Simulation summary

Crystal; Symmetry; Functional; Compression modulus [GPa]
rhombohedral Nd3Th4N7; R3, #146; PBEsol; 172
tetragonal LaMgZnNbN4; I-4, #82; r2SCAN; 123
monoclinic Li2Mn2N3; C2/m, #12; r2SCAN; 73
monoclinic BeB2O4; Pc, #7; r2SCAN; 210
rhombohedral Hf6CI12; R-3, #148; r2SCAN; 10
orthorhombic Cs2WSe2S2; Pnma, #62; r2SCAN; 13
trigonal HgInSbTe; P3m1, #156; r2SCAN; 41
trigonal Mg4HfN4; P-3m1, #164; r2SCAN; 131
tetragonal Ag2GaBO4; I-4, #82; r2SCAN; 153
rhombohedral Si17C18; R3, #146; r2SCAN; 230
triclinic Nb3V3O8; P-1, #2; r2SCAN+U; 167
ScMgB4; Pmmm; r2SCAN; 175
tetragonal WOBr4; I4, #79; r2SCAN; 10
triclinic Ca4Al3CrSiBO14; P1, #1; r2SCAN+U; 110
monoclinic LaMg3Sb5Se6S6; Cm, #8; r2SCAN; 24
monoclinic Y5HfN6; C2/m, #12; r2SCAN; 186
tetragonal TiNb2Cu; P4/nmm, #129; r2SCAN; 156
monoclinic Lu2ScAlO6; P2_1/c, #14; r2SCAN; 202
trigonal Ti3Ni2Sn3; P3m1, #156; r2SCAN+rVV10; 119
Tb5YN4; P-3m1; PBEsol; 99
rhombohedral LiSc2InS4; R-3m, #166; r2SCAN; 56
NbBO4; I41/a; r2SCAN; 297
Pt5SbSe3; Pc; r2SCAN; 141
rhombohedral Sc3In5O12; R-3, #148; r2SCAN; 174